chalcopyrite copper gallium diselenide (I-42d), Ru incorporated on the Ga sublattice, 1 in 8 by DFT-PBEsol → net spin magnetic moment per cell 0.985 Bohr magnetons, largest on-site spin moment 0.550 Bohr magnetons
CaF2 (Pnma), W substituting for Ca, 1 in 8 by DFT-r2SCAN → net spin magnetic moment per cell 4.001 Bohr magnetons, largest on-site spin moment 2.969 Bohr magnetons
NaSeAsS (Cc), neutral vacant As site, 32-atom cell by DFT-PBEsol (remark: doubtful) → net spin magnetic moment per cell 0.105 Bohr magnetons, largest on-site spin moment 0.024 Bohr magnetons
Mo2SSe2Te (R3m), neutral Mo-on-Te antisite, 24-atom cell by DFT-r2SCAN → net spin magnetic moment per cell 2 Bohr magnetons, largest on-site spin moment 1.660 Bohr magnetons
Cs3IrO4 (I4/mmm), S incorporated on the O sublattice, 1 in 16 by DFT-r2SCAN → net spin magnetic moment per cell 8 Bohr magnetons, largest on-site spin moment 0.789 Bohr magnetons
BaSrMnO4 (I4mm), Al incorporated on the Mn sublattice, 1 in 4 by DFT-r2SCAN → net spin magnetic moment per cell 2 Bohr magnetons, largest on-site spin moment 2.573 Bohr magnetons
CsTaP2O8 (C2/m), Ge incorporated on the P sublattice, 1 in 6 by DFT-r2SCAN → net spin magnetic moment per cell 1 Bohr magnetons, largest on-site spin moment 0.776 Bohr magnetons
Rb2VF4 (I4/mmm), neutral F vacancy (next to 1 V), 28-atom cell by DFT (LDA) → net spin magnetic moment per cell 0.989 Bohr magnetons, largest on-site spin moment 3.097 Bohr magnetons
Sn3GeSi6 (Cm), Bi substituting for Si (site 3 of 6), 1 in 18 by DFT-PBEsol (remark: doubtful) → net spin magnetic moment per cell 0.227 Bohr magnetons, largest on-site spin moment 0.023 Bohr magnetons
CuSiO3 (copper metasilicate) (Pmma), Se incorporated on the O sublattice (2-fold site), 1 in 18 by optPBE-vdW (remark: not the ground state) → net spin magnetic moment per cell 5.999 Bohr magnetons, largest on-site spin moment 0.641 Bohr magnetons
ScAl2N3 (Cm), neutral F interstitial, 36-atom cell by TPSS → net spin magnetic moment per cell 1 Bohr magnetons, largest on-site spin moment 0.399 Bohr magnetons
Ti3CoPd2 (P4/mmm), neutral vacant Pd site, 24-atom cell by AM05 (remark: doubtful) → net spin magnetic moment per cell 0.364 Bohr magnetons
quartz-type germanium dioxide, Rh incorporated on the Ge sublattice, 16.7% Rh by r²SCAN+SOC → net spin magnetic moment per cell 0.994 Bohr magnetons, largest on-site spin moment 0.623 Bohr magnetons, maximum absolute local orbital moment 0.012 Bohr magnetons
Sc2CrSbO8 (Cmmm), Ca incorporated on the Sc sublattice, 1 in 8 by DFT-HSE06 (remark: doubtful) → net spin magnetic moment per cell 3 Bohr magnetons
Ca2AsH (Cmcm), neutral vacant As site, 32-atom cell by GAM → net spin magnetic moment per cell 1.001 Bohr magnetons, largest on-site spin moment 0.047 Bohr magnetons
MgBi2O6 (P42/mnm), P incorporated on the O sublattice (site 2 of 2), 1 in 24 by DFT-r2SCAN (remark: doubtful) → net spin magnetic moment per cell 1 Bohr magnetons, largest on-site spin moment 0.111 Bohr magnetons
NbFeSe2 (P21/c), Mn incorporated on the Fe sublattice, 1 in 8 by HSEsol → net spin magnetic moment per cell 15.47 Bohr magnetons, largest on-site spin moment 3.629 Bohr magnetons
ordered InP0.5As0.25Sb0.25 (Pm), neutral vacant P site (site 4 of 4), 32-atom cell by DFT-r2SCAN (remark: doubtful) → net spin magnetic moment per cell 0.444 Bohr magnetons, largest on-site spin moment 0.046 Bohr magnetons
Mn2CoAl (F-43m), As incorporated on the Co sublattice, 1 in 8 by DFT-r2SCAN (remark: doubtful: the run may have ended in a false, metastable or unconverged electronic or spin state) → net spin magnetic moment per cell 69.94 Bohr magnetons, largest on-site spin moment 3.909 Bohr magnetons
La2HfO5 (C2/c), Cl incorporated on the O sublattice (site 1 of 3), 2.5% Cl by DFT-r2SCAN → net spin magnetic moment per cell 1 Bohr magnetons, largest on-site spin moment 0.054 Bohr magnetons
ordered Ta1.5Nb0.5O5 (P1), neutral vacant Ta site (site 1 of 3), 28-atom cell by LAK → net spin magnetic moment per cell 1 Bohr magnetons, largest on-site spin moment 0.419 Bohr magnetons
Ti2Pd2InSb (Fdd2), neutral Ti-on-Pd antisite, 24-atom cell by DFT-PBEsol (remark: doubtful: the moment doesn't fit the electron count, so bands are partly filled on this k-mesh) → net spin magnetic moment per cell 4.138 Bohr magnetons, largest on-site spin moment 1.128 Bohr magnetons
ScNiNO (Pmmm), neutral vacant O site, 32-atom cell by DFT-r2SCAN → net spin magnetic moment per cell 0.000 Bohr magnetons, largest on-site spin moment 1.532 Bohr magnetons
SeO2 (selenium dioxide) (P212121), Sb incorporated on the Se sublattice, 1 in 8 by DFT (LDA) → net spin magnetic moment per cell 1 Bohr magnetons, largest on-site spin moment 0.377 Bohr magnetons
Rb2AsP2 (Fmmm), neutral vacant Rb site (8-fold site), 50-atom cell by B1WC (remark: doubtful) → net spin magnetic moment per cell 1 Bohr magnetons
HfW2O8 (hafnium tungstate) (P-3m1), Ta incorporated on the W sublattice, 1 in 6 by DFT-r2SCAN → net spin magnetic moment per cell 1 Bohr magnetons, largest on-site spin moment 0.592 Bohr magnetons
BaWO4 (barium tungstate) (C2/c), Ni incorporated on the W sublattice, 1 in 4 by DFT-r2SCAN → net spin magnetic moment per cell 4 Bohr magnetons, largest on-site spin moment 1.529 Bohr magnetons
Sr3LaFe4O12 (Im-3m), neutral vacant O site, 40-atom cell by DFT-r2SCAN (remark: doubtful) → net spin magnetic moment per cell 33.6 Bohr magnetons
Rb2CdPb (Cmcm), neutral vacant Pb site, 32-atom cell by DFT (LDA) (remark: doubtful) → net spin magnetic moment per cell 0.198 Bohr magnetons, largest on-site spin moment 0.025 Bohr magnetons
ordered ZnS0.375Se0.375Te0.25 (P3m1), neutral vacant Zn site (site 4 of 8), 48-atom cell by RS-DDH (remark: doubtful) → net spin magnetic moment per cell 0.000 Bohr magnetons
ReO3-type tungsten trioxide, Mn incorporated on the W sublattice, 1 in 8 by r²SCAN+rVV10 (remark: doubtful: the cell isn't fully relaxed) → net spin magnetic moment per cell 5 Bohr magnetons, largest on-site spin moment 2.566 Bohr magnetons
KH3Cu2P2O8F2 (C2/m), neutral native F interstitial, 36-atom cell by r²SCAN+D3(BJ)-ATM → net spin magnetic moment per cell 5 Bohr magnetons, largest on-site spin moment 0.916 Bohr magnetons